Computed values

monoclinic hafnium(IV) oxide, Au interstitial, net spin 1 μB at charge 0 and 0 μB at charge -1 / DD-r2SCAN (remark: one charge is never the lowest (negative U); the host also self-traps holes; such values missed their lab check) / vertical emission energy for radiative capture of a hole by the defect in charge state -1 2.37 eV / vertical absorption energy for exciting a valence band electron to the defect at charge 0 5.27 eV
alpha-quartz silicon(IV) oxide in P3$_2$21, No. 154, K interstitial, net spin 1 μB at charge 0 and 0 μB at charge -1, in a metastable form at charge 0 / r²SCAN (remark: one charge is never the lowest (negative U); such energies were too low in their lab check) / vertical PL energy, conduction band electron captured by the defect at q = 0 0.17 eV / vertical photoionisation energy for electron release from charge state -1 4.39 eV / vertical emission energy for radiative capture of a hole by the defect in charge state -1 2.22 eV / vertical absorption energy for exciting a valence band electron to the defect at charge 0 6.44 eV
β-Si3N4 in P63/m, Re on Si's site, net spin 1 μB at charge 0 and 0 μB at charge -1 / HISS (remark: such values missed their lab check) / vertical PL energy, conduction band electron captured by the defect at q = 0 1.94 eV / vertical photoionisation energy for electron release from charge state -1 3.36 eV / vertical emission energy for radiative capture of a hole by the defect in charge state -1 3.27 eV / vertical absorption energy for exciting a valence band electron to the defect at charge 0 4.69 eV
wurtzite gallium mononitride in P6$_3$mc, No. 186, Ga vacancy complexed with a H interstitial, net spin 1 μB at charge +1 and 2 μB at charge 0 / r²SCAN (remark: the spin is unsure; may be a broken-symmetry spin state; such energies were too low in their lab check) / vertical PL energy, conduction band electron captured by the defect at q = +1 1.95 eV / vertical absorption energy for exciting a valence band electron to the defect at charge +1 0.42 eV